Calculated properties

* amorphous InGaZnO4 generated with a cooling rate of 3 K/ps, O atom (bonded to 2 Ga and 1 Zn; to 1 In, 2 Ga and 1 Zn without the defect; 3.57 Å from the defect) at an O vacancy (charge 0; the missing O was bonded to 3 In and 1 Zn; nearest metals In at 1.4 Å, In at 2.0 Å, In at 2.7 Å, Zn at 2.7 Å and Ga at 3.1 Å): HSE06 on r2SCAN geometries (remark: such values missed their lab check; a learned potential made the glass; it may ionize in a larger cell) quadrupole coupling C_Q of ¹⁷O 4.36 MHz
* amorphous Ga2O3, Ga atom (bonded to 4 O; 2.44 Å from the defect) at interstitial H (charge +1; as a hydroxyl; nearest metals Ga at 2.4 Å, Ga at 2.4 Å, Ga at 2.7 Å, Ga at 2.7 Å and Ga at 2.7 Å): HSE06 on r2SCAN geometries (remark: such values missed their lab check; a learned potential made the glass; the sign means little, as η is near 1) quadrupole coupling C_Q of ⁷¹Ga -9.7 MHz